Calculated properties

amorphous Ga-Zn oxide (Ga:Zn = 1:1), O atom (bonded to 2 Ga and 1 Zn; 3.10 Å from the defect) at an O vacancy holding one H (charge +1; as H on metal; the missing O was bonded to 1 Ga and 2 Zn; nearest metals Zn at 1.6 Å, Zn at 1.9 Å, Ga at 2.8 Å, Ga at 3.2 Å and Ga at 3.4 Å) by HSE06 on r2SCAN geometries (remark: such values missed their lab check; a learned potential made the glass; includes a lasting rearrangement of the glass; the sign means little, as η is near 1) -> oxygen-17 quadrupolar coupling C_Q -4.14 MHz
amorphous In-Ga-Zn-O (In:Ga:Zn = 1:4:1), O atom (bonded to 1 In and 2 Ga; 1.86 Å from the defect) at interstitial H (charge +1; as a hydroxyl; nearest metals Ga at 2.4 Å, Ga at 2.4 Å, Ga at 2.7 Å, In at 3.1 Å and Ga at 3.1 Å) by r2SCAN (remark: such values missed their lab check; a learned potential made the glass) -> oxygen-17 quadrupolar coupling C_Q 4.30 MHz, EFG asymmetry parameter η 0.50
amorphous ternary oxide containing indium and gallium in a mole ratio of 2 to 1, O atom (bonded to 2 In and 1 Ga; 2.49 Å from the defect) at interstitial H (charge -1; as H on metal; nearest metals In at 1.8 Å, In at 2.0 Å, In at 2.1 Å, Ga at 3.2 Å and In at 3.5 Å) by LAK on r2SCAN geometries (remark: such values missed their lab check; a learned potential made the glass; usually not the lowest form at this charge) -> oxygen-17 quadrupolar coupling C_Q 3.76 MHz
amorphous ternary oxide containing indium and zinc in a mole ratio of 1 to 5, O atom (bonded to 1 In and 3 Zn; 3.88 Å from the defect) (the lower in coupling of 2 such) at interstitial H (charge +1; as a hydroxyl; nearest metals Zn at 2.3 Å, Zn at 2.4 Å, Zn at 2.8 Å, Zn at 2.8 Å and Zn at 2.8 Å) by LAK on r2SCAN geometries (remark: such values missed their lab check; a learned potential made the glass) -> oxygen-17 quadrupolar coupling C_Q -3.08 MHz
amorphous ternary oxide containing indium and zinc in a mole ratio of 1 to 1, O atom (bonded to 1 In and 3 Zn; 3.87 Å from the defect) at an O vacancy holding one H (charge -1; as H on metal; the missing O was bonded to 1 In and 3 Zn; nearest metals Zn at 2.2 Å, Zn at 2.2 Å, Zn at 2.2 Å, In at 2.3 Å and Zn at 2.7 Å) by HSE06 on r2SCAN geometries (remark: such values missed their lab check; a learned potential made the glass; it may ionize in a larger cell; metals trap two of the electrons, and in HSE06 such forms are almost never as stable as charge +1) -> oxygen-17 quadrupolar coupling C_Q 1.90 MHz
amorphous In-Ga oxide (In:Ga = 1:2), O atom (bonded to 3 In; 3.05 Å from the defect) at an O vacancy (charge 0; the missing O was bonded to 3 In and 1 Ga; nearest metals Ga at 1.8 Å, In at 2.0 Å, In at 2.0 Å, In at 2.8 Å and In at 3.6 Å) by r2SCAN (remark: such values missed their lab check; a learned potential made the glass) -> oxygen-17 quadrupolar coupling C_Q 5.30 MHz, EFG asymmetry parameter η 0.17
amorphous ternary oxide containing gallium and zinc in a mole ratio of 2 to 1, O atom (bonded to 3 Ga; 3.36 Å from the defect) at an O vacancy (charge +2; the missing O was bonded to 2 Ga and 1 Zn; nearest metals Zn at 1.9 Å, Ga at 1.9 Å, Ga at 3.0 Å, Zn at 3.3 Å and Ga at 3.5 Å) by HSE06 on r2SCAN geometries (remark: such values missed their lab check; a learned potential made the glass) -> oxygen-17 quadrupolar coupling C_Q 5.13 MHz
amorphous ternary oxide containing indium and zinc in a mole ratio of 5 to 1, O atom (bonded to 3 In; 3.40 Å from the defect) at an O vacancy with one H 3.7 Å away (charge -1; as H on metal; the missing O was bonded to 3 In; the metals nearest to the vacant site are In at 1.9 Å, In at 2.0 Å, In at 2.4 Å, In at 2.7 Å and Zn at 4.0 Å) by HSE06 on r2SCAN geometries (remark: such values missed their lab check; a learned potential made the glass; the structure isn't a minimum in HSE06; it may ionize in a larger cell; metals trap two of the electrons, and in HSE06 such forms are almost never as stable as charge +1) -> oxygen-17 quadrupolar coupling C_Q 6.50 MHz
amorphous In-Ga-Zn-O (In:Ga:Zn = 10:1:1), O atom (bonded to 2 In and 1 Ga; 2.75 Å from the defect) at an O vacancy (charge 0; the missing O was bonded to 2 In, 1 Ga and 1 Zn; nearest metals In at 1.4 Å, Ga at 1.7 Å, In at 2.5 Å, Zn at 2.6 Å and In at 3.5 Å) by LAK on r2SCAN geometries (remark: such values missed their lab check; a learned potential made the glass) -> oxygen-17 quadrupolar coupling C_Q 4.29 MHz
amorphous In-Ga-Zn-O (In:Ga:Zn = 3:2:1), O atom (bonded to 2 In and 1 Ga; 3.06 Å from the defect) at an O vacancy (charge 0; the missing O was bonded to 3 In and 1 Ga; nearest metals Ga at 1.6 Å, In at 2.0 Å, In at 2.6 Å, In at 2.6 Å and In at 3.6 Å) by r2SCAN (remark: such values missed their lab check; a learned potential made the glass) -> oxygen-17 quadrupolar coupling C_Q 6.12 MHz, EFG asymmetry parameter η 0.54
Ga2O3 (amorphous), O atom (of a hydroxyl; neighbours Ga at 1.87 Å (which has 4 O), Ga at 1.98 Å (5 O); H at 0.967 Å; 0.97 Å from the defect) at interstitial H (charge +1; as a hydroxyl; nearest metals Ga at 2.4 Å, Ga at 2.4 Å, Ga at 2.8 Å, Ga at 3.0 Å and Ga at 3.3 Å) by HSE06 on r2SCAN geometries (remark: such values missed their lab check; a learned potential made the glass) -> oxygen-17 quadrupolar coupling C_Q 7.45 MHz, EFG asymmetry parameter η 0.71
amorphous ternary oxide containing gallium and zinc in a mole ratio of 1 to 2, O atom (bonded to 1 Ga and 2 Zn; to 1 Ga and 3 Zn without the defect; 3.39 Å from the defect) at an O vacancy with one H 3.9 Å away (charge -1; as H on metal; the missing O was bonded to 1 Ga and 3 Zn; the metals nearest to the vacant site are Zn at 1.5 Å, Zn at 1.6 Å, Zn at 1.8 Å, Zn at 2.0 Å and Zn at 3.3 Å) by r2SCAN (remark: such values missed their lab check; a learned potential made the glass; metals trap two of the electrons, and in HSE06 such forms are almost never as stable as charge +1) -> oxygen-17 quadrupolar coupling C_Q 4.88 MHz, EFG asymmetry parameter η 0.17
amorphous ternary oxide containing indium and gallium in a mole ratio of 1 to 1, O atom (bonded to 3 Ga; 3.86 Å from the defect) at an O vacancy (charge 0; the missing O was bonded to 2 In and 2 Ga; nearest metals In at 2.0 Å, Ga at 2.0 Å, Ga at 2.4 Å, In at 2.9 Å and In at 3.4 Å) by r2SCAN (remark: such values missed their lab check; a learned potential made the glass) -> oxygen-17 quadrupolar coupling C_Q 4.93 MHz, EFG asymmetry parameter η 0.20
amorphous In-Ga-Zn-O (In:Ga:Zn = 2:1:1), O atom (bonded to 1 In, 2 Ga and 1 Zn; 3.50 Å from the defect) at interstitial H (charge -1; as a hydroxyl; nearest metals In at 2.4 Å, Ga at 2.5 Å, In at 2.8 Å, In at 2.8 Å and In at 3.2 Å) by LAK on r2SCAN geometries (remark: such values missed their lab check; a learned potential made the glass; it may ionize in a larger cell; metals trap two of the electrons, and in HSE06 such forms are almost never as stable as charge +1; includes a lasting rearrangement of the glass) -> oxygen-17 quadrupolar coupling C_Q 2.15 MHz
amorphous In-Ga-Zn-O (In:Ga:Zn = 2:1:3), O atom (bonded to 2 In and 2 Zn; 2.77 Å from the defect) at interstitial H (charge -1; as H on metal; nearest metals Zn at 1.6 Å, Zn at 1.7 Å, Zn at 2.8 Å, Zn at 2.8 Å and Ga at 3.0 Å) by HSE06 on r2SCAN geometries (remark: such values missed their lab check; a learned potential made the glass; usually not the lowest form at this charge) -> oxygen-17 quadrupolar coupling C_Q -2.95 MHz
amorphous In-Ga-Zn-O (In:Ga:Zn = 1:2:1), O atom (bonded to 2 In and 1 Ga at 1.90 to 2.17 Å), sample 7, generated by quenching, no defect introduced by r2SCAN (remark: such values missed their lab check; a learned potential made the glass) -> oxygen-17 quadrupolar coupling C_Q 4.98 MHz, EFG asymmetry parameter η 0.47
amorphous In-Zn oxide (In:Zn = 2:1), O atom (bonded to 3 In; 3.25 Å from the defect) at an O vacancy (charge +2; the missing O was bonded to 1 In and 3 Zn; nearest metals Zn at 1.8 Å, Zn at 2.0 Å, In at 2.7 Å, Zn at 2.7 Å and In at 3.3 Å) by HSE06 on r2SCAN geometries (remark: such values missed their lab check; a learned potential made the glass) -> oxygen-17 quadrupolar coupling C_Q -3.84 MHz
amorphous In-Ga-Zn-O (In:Ga:Zn = 2:3:1), O atom (bonded to 1 In and 2 Ga; 3.19 Å from the defect) at an O vacancy holding two H (charge +2; as one H on metal and a hydroxyl; the missing O was bonded to 2 In and 2 Ga; nearest metals Ga at 1.9 Å, Ga at 2.4 Å, In at 2.5 Å, In at 3.0 Å and In at 3.4 Å) by r2SCAN (remark: such values missed their lab check; a learned potential made the glass) -> oxygen-17 quadrupolar coupling C_Q 5.96 MHz, EFG asymmetry parameter η 0.29
InGaZnO4 (amorphous), O atom (bonded to 2 In and 1 Zn; 3.35 Å from the defect) at an O vacancy holding one H (charge -1; as H on metal; the missing O was bonded to 2 In and 2 Zn; nearest metals Zn at 1.8 Å, Zn at 2.0 Å, In at 2.1 Å, In at 2.6 Å and Zn at 3.8 Å) by r2SCAN (remark: such values missed their lab check; a learned potential made the glass; it may ionize in a larger cell; metals trap two of the electrons, and in HSE06 such forms are almost never as stable as charge +1) -> oxygen-17 quadrupolar coupling C_Q 2.65 MHz, EFG asymmetry parameter η 0.24
amorphous In-Ga-Zn-O (In:Ga:Zn = 5:1:6), O atom (bonded to 4 In; 3.28 Å from the defect) at an O vacancy (charge 0; the missing O was bonded to 1 In and 3 Zn; nearest metals In at 1.8 Å, Zn at 1.9 Å, Zn at 2.1 Å, Zn at 2.7 Å and Zn at 3.7 Å) by LAK on r2SCAN geometries (remark: such values missed their lab check; a learned potential made the glass) -> oxygen-17 quadrupolar coupling C_Q 2.69 MHz
amorphous Ga-Zn oxide (Ga:Zn = 5:1), O atom (bonded to 3 Ga; 3.17 Å from the defect) (the lower in coupling of 2 such) at an O vacancy (charge +2; the missing O was bonded to 3 Ga; nearest metals Ga at 1.9 Å, Ga at 2.8 Å, Ga at 2.9 Å, Ga at 3.1 Å and Ga at 3.6 Å) by r2SCAN (remark: such values missed their lab check; a learned potential made the glass; includes a lasting rearrangement of the glass) -> oxygen-17 quadrupolar coupling C_Q 4.50 MHz, EFG asymmetry parameter η 0.12
amorphous ternary oxide containing indium and gallium in a mole ratio of 1 to 5, O atom (bonded to 3 Ga; to 2 Ga without the defect; 4.00 Å from the defect) at an O vacancy (charge +2; the missing O was bonded to 3 Ga; nearest metals Ga at 1.4 Å, Ga at 2.2 Å, Ga at 2.4 Å, Ga at 3.4 Å and Ga at 3.5 Å) by HSE06 on r2SCAN geometries (remark: such values missed their lab check; a learned potential made the glass; the structure isn't a minimum in HSE06; includes a lasting rearrangement of the glass) -> oxygen-17 quadrupolar coupling C_Q 5.94 MHz
amorphous In-Ga-Zn-O (In:Ga:Zn = 1:1:4), O atom (bonded to 1 Ga and 2 Zn; 2.98 Å from the defect) at an O vacancy (charge 0; the missing O was bonded to 2 Ga and 2 Zn; nearest metals Ga at 1.5 Å, Ga at 1.6 Å, Zn at 2.5 Å, Zn at 2.8 Å and Zn at 3.3 Å) by HSE06 on r2SCAN geometries (remark: such values missed their lab check; a learned potential made the glass; includes a lasting rearrangement of the glass; the sign means little, as η is near 1) -> oxygen-17 quadrupolar coupling C_Q 4.16 MHz
amorphous ternary oxide containing indium and zinc in a mole ratio of 1 to 3, O atom (bonded to 1 In and 3 Zn at 1.92 to 2.43 Å), sample 6, generated by quenching, no defect introduced by HSE06 on r2SCAN geometries (remark: such values missed their lab check; a learned potential made the glass) -> oxygen-17 quadrupolar coupling C_Q 3.45 MHz